Computed values

rubidium cadmium yttrium fluoride RbCdYF6 (space group P312); SevenNet-0 (machine-learned potential) (remark: without LO-TO splitting); highest-frequency Γ mode without LO–TO splitting 426 cm^-1